Simulation summary

PBEsol predicts that a kink in the B step (close-packed, with a triangular microfacet) on the (111) surface of Al [Fm-3m] (unreconstructed, from the vicinal (17 19 9) surface with kinks 12.8 Å apart and terraces 8.2 Å wide) (remark: the same calculation in r2SCAN+rVV10 missed its lab check; not converged with the slab's thickness or the k-mesh) has a kink energy of 67 meV, an inverse linear density of thermal kinks estimated at 25 °C with no kink–kink interaction of 2.2 nm, an inverse linear density of thermal kinks estimated at 200 °C with no kink–kink interaction of 1.0 nm and an inverse linear density of thermal kinks estimated at 400 °C with no kink–kink interaction of 0.74 nm.